Simulation summary

With r²SCAN+rVV10, we obtain for La4GeAs2S (space group No. 10) an interband ε2 (3 eV) of 7.2 and an interband ε2 (5 eV) of 7.5.
Calculations on Pd5Pt5Cu2 intermetallic (space group No. 12) with r2SCAN meta-GGA yield an interband ε2 (3 eV) of 12 and an interband ε2 (5 eV) of 4.5.
With r2SCAN meta-GGA, we obtain for LaZn2Ga intermetallic (space group No. 38) an interband ε2 (3 eV) of 14 and an interband ε2 (5 eV) of 7.2.
With r2SCAN meta-GGA, we obtain for WCrNiIr intermetallic (space group No. 47) an interband ε2 (0.5 eV) of 44, an interband ε2 (0.75 eV) of 38, an interband ε2 (1 eV) of 41, an interband ε2 (1.25 eV) of 41, an interband ε2 (1.5 eV) of 45 and an interband ε2 (2 eV) of 42.
Calculations on MgZn4Ga2 intermetallic (space group No. 2) with r2SCAN meta-GGA yield an interband ε2 (0.5 eV) of 72, an interband ε2 (0.75 eV) of 91, an interband ε2 (1 eV) of 69, an interband ε2 (1.25 eV) of 53, an interband ε2 (1.5 eV) of 57 and an interband ε2 (2 eV) of 36.
Calculations on actinium nickel rhodium bromide (Ac4NiRhBr2) (space group No. 10) with r²SCAN+rVV10 yield an interband ε2 (3 eV) of 8.5 and an interband ε2 (5 eV) of 4.3.
With r2SCAN meta-GGA, we obtain for CaMgZnGa2 intermetallic (space group No. 119) an interband ε2 (0.5 eV) of 27, an interband ε2 (0.75 eV) of 21, an interband ε2 (1 eV) of 15, an interband ε2 (1.25 eV) of 14, an interband ε2 (1.5 eV) of 14 and an interband ε2 (2 eV) of 24.
Calculations on barium gold tin germanide (Ba2Au3SnGe4) (space group No. 115) with r2SCAN meta-GGA yield an interband ε2 (3 eV) of 14 and an interband ε2 (5 eV) of 5.9.
With r2SCAN meta-GGA, we obtain for LaSn2 intermetallic (space group No. 65) an interband ε2 (3 eV) of 12 and an interband ε2 (5 eV) of 8.8.
With r2SCAN meta-GGA, we obtain for MgAg2ZnGa intermetallic (space group No. 156) an interband ε2 (0.5 eV) of 5.7, an interband ε2 (0.75 eV) of 20, an interband ε2 (1 eV) of 16, an interband ε2 (1.25 eV) of 10, an interband ε2 (1.5 eV) of 11 and an interband ε2 (2 eV) of 26.
With r2SCAN meta-GGA, we obtain for La3Tl5 intermetallic (space group No. 63) an interband ε2 (0.5 eV) of 63, an interband ε2 (0.75 eV) of 43, an interband ε2 (1 eV) of 38, an interband ε2 (1.25 eV) of 33, an interband ε2 (1.5 eV) of 29 and an interband ε2 (2 eV) of 19.
With r2SCAN meta-GGA, we obtain for Sr2AuGa intermetallic (space group No. 11) an interband ε2 (0.5 eV) of 61, an interband ε2 (0.75 eV) of 53, an interband ε2 (1 eV) of 22, an interband ε2 (1.25 eV) of 14, an interband ε2 (1.5 eV) of 12 and an interband ε2 (2 eV) of 8.2.
With r²SCAN+rVV10, we obtain for Pt2SbTe2 (space group No. 194) an interband ε2 (0.5 eV) of 52, an interband ε2 (0.75 eV) of 42, an interband ε2 (1 eV) of 54, an interband ε2 (1.25 eV) of 43, an interband ε2 (1.5 eV) of 26 and an interband ε2 (2 eV) of 18.
Calculations on Ti2PtCu3 intermetallic (space group No. 70) with r2SCAN meta-GGA yield an interband ε2 (0.5 eV) of 95, an interband ε2 (0.75 eV) of 67, an interband ε2 (1 eV) of 36, an interband ε2 (1.25 eV) of 27, an interband ε2 (1.5 eV) of 23 and an interband ε2 (2 eV) of 22.
Calculations on palladium ditelluride (space group No. 205) with r2SCAN meta-GGA yield an interband ε2 (3 eV) of 12 and an interband ε2 (5 eV) of 4.9.
With r2SCAN meta-GGA, we obtain for AuGeSiP3 (space group No. 8) an interband ε2 (0.5 eV) of 5.8, an interband ε2 (0.75 eV) of 3.5, an interband ε2 (1 eV) of 2.5, an interband ε2 (1.25 eV) of 2.6, an interband ε2 (1.5 eV) of 3.8 and an interband ε2 (2 eV) of 11.
Calculations on La4PdIn intermetallic (space group No. 15) with r2SCAN meta-GGA yield an interband ε2 (0.5 eV) of 86, an interband ε2 (0.75 eV) of 61, an interband ε2 (1 eV) of 51, an interband ε2 (1.25 eV) of 38, an interband ε2 (1.5 eV) of 28 and an interband ε2 (2 eV) of 21.
Calculations on lithium copper manganese selenide (LiCu3MnSe4) (space group No. 215) with r2SCAN meta-GGA yield an interband ε2 (0.5 eV) of 32, an interband ε2 (0.75 eV) of 11, an interband ε2 (1 eV) of 4.2, an interband ε2 (1.25 eV) of 1.4, an interband ε2 (1.5 eV) of 0.90 and an interband ε2 (2 eV) of 1.5.
Calculations on YGa2Al2 intermetallic (space group No. 139) with r2SCAN meta-GGA yield an interband ε2 (0.5 eV) of 42, an interband ε2 (0.75 eV) of 34, an interband ε2 (1 eV) of 33, an interband ε2 (1.25 eV) of 37, an interband ε2 (1.5 eV) of 30 and an interband ε2 (2 eV) of 24.
Calculations on Sc5Ru4Hg intermetallic (space group No. 123) with r2SCAN meta-GGA yield an interband ε2 (0.5 eV) of 74, an interband ε2 (0.75 eV) of 21, an interband ε2 (1 eV) of 11, an interband ε2 (1.25 eV) of 8.0, an interband ε2 (1.5 eV) of 9.0 and an interband ε2 (2 eV) of 12.
Calculations on RhIn3 intermetallic (space group No. 63) with r2SCAN meta-GGA yield an interband ε2 (3 eV) of 19 and an interband ε2 (5 eV) of 7.3.
With r2SCAN meta-GGA, we obtain for Y8P3NSe3 (space group No. 166) an interband ε2 (3 eV) of 7.1 and an interband ε2 (5 eV) of 6.3.
Calculations on AmPd2 intermetallic (space group No. 227) with r2SCAN meta-GGA yield an interband ε2 (0.5 eV) of 44, an interband ε2 (0.75 eV) of 34, an interband ε2 (1 eV) of 35, an interband ε2 (1.25 eV) of 26, an interband ε2 (1.5 eV) of 30 and an interband ε2 (2 eV) of 24.
Calculations on Nb4BTe5 (space group No. 12) with r2SCAN meta-GGA yield an interband ε2 (3 eV) of 15 and an interband ε2 (5 eV) of 9.4.